DFT results

According to r²SCAN, Ca<sub>3</sub>SrSi<sub>8</sub> (space group C222, no. 21) (-3.6% uniaxial strain along [010], other dimensions held) has a mean distance to the nearest neighbour of 2.525 Å, a shortest distance from Sr to its first shell of neighbours of 3.083 Å and a longest distance from Sr to its first shell of neighbours of 3.268 Å.